We ran r2SCAN on a Sb-for-Ga substitution in β-Ga<sub>2</sub>O<sub>3</sub> (C2/m) (charge state 0, at the Ga site coordinated by 6 O at 1.94–2.07 Å) (remark: such values missed their lab check, which had only other elements) and found that its initial-state Ga 2p binding-energy shift from the perfect crystal (mean over 2 atoms 3.1 Å from the defect's centre) is 0.04 eV, its initial-state Ga 2p binding-energy shift from the perfect crystal (mean over 2 atoms 3.2 Å from the defect's centre) is 0.02 eV, its initial-state Ga 2p binding-energy shift from the perfect crystal (mean over 2 atoms 3.3 Å from the defect's centre) is 0.13 eV and its initial-state Ga 2p binding-energy shift from the perfect crystal (one atom 3.4 Å from the defect's centre) is -0.04 eV. When a Cl-for-N substitution in GaN (in the q = +2 charge state) is calculated with r2SCAN (remark: such values missed their lab check, which had only other elements), the initial-state Ga 2p binding-energy shift from the perfect crystal (one atom 2.4 Å from the defect's centre, the lower in value of 2 sorts there) is 1.46 eV and the initial-state Ga 2p binding-energy shift from the perfect crystal (mean over 3 atoms 2.4 Å from the defect's centre, the higher in value of 2 sorts there) is 1.55 eV.